Within r2SCAN+rVV10, S substituting for Ni at the coincidence interface of Pnma NiSi(010) with two sheets of graphene (one solute atom per 1.13 nm², matched at 4:21 surface cells, rotated by 12.6°, graphene strained by 2.4% and 1%) (remark: not checked against measurements; an idealized interface, with no sites tried inside the graphene) is found to have a surface segregation energy of a substitutional solute from bulk NiSi onto the NiSi fracture surface (< 0 when bound) of -5.10 eV. Within HSE06 hybrid DFT, Pd on Y's site in cubic Y2O3 in Ia-3 (on the 8a site with 6 O neighbours at a mean 2.28 Å) (remark: a further charge may be stable) is found to have a lowest value of q among the stable charge states of -3 e. The reaction O-H* + Mo(NMe2)4 → O-Mo(NMe2)3* + HNMe2 (Mo(NMe2)4 = tetrakis(dimethylamido)molybdenum) at a full inhibitor layer of acetylacetone (enol) (bound by Hacac + OH* → C5H7O2* + H2O; 3.6 per nm²), less one molecule per cell, on amorphous Al2O3 with 7.2 OH per nm² (1.11 nm² cell) was studied in r2SCAN+rVV10 (remark: one patch of a glass that a learned potential made; the slab has a lower form), where its H–N distance between the reacting atoms in the transition state equals 1.39 Å, its Mo–O distance between the reacting atoms in the transition state equals 2.17 Å, its O–H distance between the reacting atoms in the transition state equals 1.12 Å and its Mo–N distance between the reacting atoms in the transition state equals 2.19 Å. Within r2SCAN on r2SCAN+rVV10 geometries, intact adsorbed BuNH2 on amorphous HfO2 bearing 6.7 OH groups per square nanometer (θ = 0.84 nm⁻²) (remark: one small patch, and a learned potential made the glass) is found to have a ΔE_vac relative to the adsorbate-free surface of -0.36 eV.